Computed values

Crystal  Case  Method  Remark  Result
amorphous In-Zn oxide (In:Zn = 5:1)  In atom (bonded to 6 O at 2.11 to 2.28 Å), defect-free, quenched sample 6  LAK on r²SCAN geometries  such values missed their lab check, which had only other elements; a learned potential made the glass  ¹¹⁵In quadrupole coupling C_Q (eQV_zz/h) 177 MHz
cleavage of the Sn–O bond by aqueous HF2⁻ in the SnF3-OSn(OH)3 cluster model of SnO2  extra explicit waters: 3, etchant: 1 M, path: new group binds to the metal first  ωB97M-V/SMD//B3LYP-D4  this method missed its lab check; the metal has fewer neighbors than in many solids, so may react far more easily than its film; the metal may hold too few waters; ωB97M-V's barriers on metals are below measured ones; forms with a further bridge, which can be much lower, were left out  gas-phase electronic energy term in the Gibbs free energy barrier ΔG‡ at 25 °C 162.8 kJ mol⁻¹; solvation contribution to the Gibbs free energy of activation (implicit solvent, 25 °C) -78.5 kJ mol⁻¹; zero-point energy contribution to the Gibbs free energy of activation at 25 °C -2.5 kJ mol⁻¹; thermal enthalpy contribution to ΔG‡ at 25 °C -1.4 kJ mol⁻¹; −TΔS contribution to ΔG‡ at 25 °C 1.2 kJ mol⁻¹
amorphous indium gallium zinc oxide with an atomic ratio of In:Ga:Zn = 1:1:2  O atom (bonded to 1 In, 1 Ga and 1 Zn; to 1 In, 1 Ga and 2 Zn without the defect; 1.81 Å from the defect) at interstitial H (charge -1; as a hydroxyl; nearest metals Zn at 2.5 Å, Zn at 2.5 Å, Zn at 2.7 Å, Ga at 2.8 Å and In at 3.1 Å)  HSE06 on r²SCAN geometries  such values missed their lab check; a learned potential made the glass; it may ionize in a larger cell; metals trap two of the electrons, and in HSE06 such forms are almost never as stable as charge +1; includes a lasting rearrangement of the glass  ¹⁷O quadrupolar coupling constant C_Q 3.93 MHz
(110) surface of ZnF2 with one extra ZnF2 unit  ligand transfer F* + SiCl4 → Cl* + SiFCl3, which hands Cl to the added Zn atom (originally bonded to 5 F), simulation cell with a 1.65 nm² cross-section parallel to the surface  r²SCAN+rVV10  the product has a lower form  d(Cl–Zn) of the new bond in the product 2.09 Å